1. AlGaP₂ (P4̄m2), SL with (m, n) = (3, 3): GFN1-xTB (tight binding) θD from elastic constants 419.5 K
2. AlGaPSb (Pm), 1 + 1 superlattice: GGA-PBE θD from elastic constants 323.1 K
3. Cs₂IBr (P4/mmm), SL with (m, n) = (1, 1): AM05 θD from elastic constants 110.5 K
4. Cu2InGaO4 (P-3m1), 1 + 1 superlattice: MACE-MPA-0 (machine-learned potential) θD from elastic constants 384.4 K
5. WTeO6 (R32), 2 + 2 superlattice: GGA-PBEsol θD from elastic constants 530.5 K
6. MnFeCo₂Pt₂Ni₂ (P4mm), SL with (m, n) = (1, 1): PET-OMat-S (machine-learned potential) θD from elastic constants 380.6 K
7. Ru₂SiP (Pmc2₁): SevenNet-l3i5 (machine-learned potential) θD from elastic constants 388.8 K
8. K₄Ag₂AsP (Amm2), SL with (m, n) = (1, 1): PET-OMAD-S (machine-learned potential) θD from elastic constants 206.4 K
9. MgZnCd2O4 (Cm), 1 + 1 superlattice: MACE-MPA-0 (machine-learned potential) θD from elastic constants 304.9 K
10. WSiGe (Pmmn), SL with (m, n) = (2, 2): GGA-PBE θD from elastic constants 511.6 K
11. WVO₄ (Pnc2): PET-OMat-S (machine-learned potential) θD from elastic constants 442.1 K
12. In₂IBr (Amm2), SL with (m, n) = (1, 1): PET-OMat-S+D3(BJ) (machine-learned potential) θD from elastic constants 130.9 K
13. VGeO₄ (Cmmm), SL with (m, n) = (1, 1): SevenNet-0 (machine-learned potential) θD from elastic constants 602.5 K
14. MgSiS₃ (Cc): PET-OMAD-S+D3(BJ) (machine-learned potential) θD from elastic constants 297.9 K
15. MgFeS₂O₈ (C2/m), SL with (m, n) = (1, 1): MACE-MPA-0 (machine-learned potential) θD from elastic constants 498.2 K
16. HfMoCN (P3m1), 1 + 1 superlattice: PET-OMAD-S (machine-learned potential) θD from elastic constants 544.3 K